DFT results

crystal & system & functional & remark & coating-induced work function change [eV] \\
\hline
unmodified copper (100) & ordered monolayer of the thiol C6H6S (R-SH → RS* + ½ H2, R = phenyl), packing density 4.51 molecules/nm², 2 per supercell & rev-vdW-DF2 & this kind of calculation missed its lab check; without the metal adatoms that real thiolates bind; such changes were mostly too negative & -1.52 \\